DFT results

formula; space group; method; remark; SrAl₂O₄–BaAl₂O₄ mixing energy (C2 endmembers as reference) [meV atom⁻¹]
barium strontium aluminum oxide BaSrAl₄O₈; P1; AM05; doubtful: the cell and its end members may not have kept one structure; 6.488